Calculated properties

[r2SCAN+U] Fe10OF19 (Amm2): mean electron mass = 31.00 m_e
[r2SCAN] Na6MgH8 (Fm-3m): mean electron mass = 1.10 m_e
[r2SCAN] SnK4As2F14 (P-1): mean electron mass = 2.40 m_e
[r2SCAN+rVV10] YTlSeS (P63mc): mean electron mass = 0.63 m_e
[r2SCAN] gruzdevite (Hg3Cu6Sb4S12): mean electron mass = 0.13 m_e
[r2SCAN+rVV10] KHg2AlS4 (I222): mean electron mass = 0.29 m_e
[r2SCAN+rVV10] Sr2CaMgSe4 (strontium calcium magnesium selenide) (P2/m): mean electron mass = 0.44 m_e
[r2SCAN] double perovskite IrMgCa2O6: mean electron mass = 1.30 m_e
[r2SCAN] Sr2HgNpO6 (C2/m): mean electron mass = 1.80 m_e
[r2SCAN+rVV10] Li2N2H12B2 (P212121): mean electron mass = 2.00 m_e
[r2SCAN] double perovskite barium gadolinium niobate (I4/m): mean electron mass = 0.74 m_e
[r2SCAN] Ca2HfSnO6 (P21/c): mean electron mass = 0.66 m_e
[r2SCAN+rVV10] C14H17N3O4S (P-1): mean electron mass = 16.00 m_e
[r2SCAN+rVV10] Sr8Sb5Br (I-4): mean electron mass = 0.40 m_e
[r2SCAN+rVV10] FeZr6Br14 (iron zirconium bromide) (Cmce): mean electron mass = 11.00 m_e
[r2SCAN+rVV10] Zn3AsI2Cl (Pm): mean electron mass = 0.23 m_e
[r2SCAN+rVV10] C5H6FN3O3 (P21/m): mean electron mass = 4.40 m_e
[r2SCAN] Bi4Cu3V2O14 (P-1): mean electron mass = 17.00 m_e
[r2SCAN+rVV10] Bi2Sr6SbN (P21/c): mean electron mass = 0.14 m_e
[r2SCAN+rVV10] Tl4Tb3ErS8 (R-3m): mean electron mass = 1.00 m_e
[r2SCAN+rVV10] CsCuICl6 (P1): mean electron mass = 19.00 m_e
[r2SCAN+rVV10] Cs5AgPoO2 (P4/mmm): mean electron mass = 0.64 m_e
[r2SCAN] Rb2TlMgF5 (Immm): mean electron mass = 0.93 m_e
[r2SCAN] ZnCa3ON2 (P4/mmm): mean electron mass = 1.10 m_e
[r2SCAN+rVV10] C6H12Br2N4NiO2 (P21/c): mean electron mass = 17.00 m_e
[r2SCAN] Ca2AgRuO6 (calcium silver ruthenium oxide) (R3): mean electron mass = 1.70 m_e
[r2SCAN+U] NiZnSi2O6 (C2/c): mean electron mass = 0.51 m_e
[r2SCAN+rVV10] Cu(C2SO4F3)2·4H2O (P-1): mean electron mass = 23.00 m_e
[r2SCAN+rVV10] ordered Rb0.5K0.5NaSe (P4mm): mean electron mass = 0.27 m_e
[r2SCAN+rVV10] AuGaSe2 (gold gallium selenide) (I-42m): mean electron mass = 0.51 m_e
[r2SCAN+rVV10] La2AuAlSe5 (Cmc21): mean electron mass = 1.00 m_e
[r2SCAN+rVV10] ordered Cs0.25Rb0.75Cl (Pm-3m): mean electron mass = 0.44 m_e